1. trigonal Co₂Ag [P3̄m1]: HSE06 computed E_g 0.00 eV
2. Ta8Ru [I4/mmm], (100) surface, 9.7 Å film: HSE06 computed E_g 0.00 eV
3. trigonal MgLaNi₂Ga₂(112̄0) [P3̄m1], 4.2 Å thick: HSE06 computed E_g 0.00 eV
4. tetragonal Ru₄CoAl₅(101) [P4/mmm], 11.6 Å thick: HSE06 computed E_g 0.00 eV
5. Cd5S3Se2 [Immm], (100) surface, 3.9 Å film: HSE06 computed E_g 2.43 eV
6. La5FeAg2 [Pbam], (010) surface, 12.2 Å film: PBEsol computed E_g 0.00 eV
7. SiAsS [P-1], sheet, 2 layers: HSE06+D3 computed E_g 2.23 eV
8. cubic ScZrRh₂(110) [Fm3̄m], 6.8 Å thick: HSE06 computed E_g 0.00 eV
9. monoclinic RbAgGaF₆(100) [C2], 8.6 Å thick: LDA computed E_g 0.00 eV
10. tetragonal Mg₂LaZn₄(100) [I4/mmm], 3.5 Å thick: HISS+SOC computed E_g 0.00 eV
11. tetragonal Sr₃CaZr₄O₁₂ [P4̄2m]: vdW-DF-C09 computed E_g 3.66 eV
12. tetragonal BeCd₃Te₄(100) [I4̄2m], 6.3 Å thick: HSEsol computed E_g 1.17 eV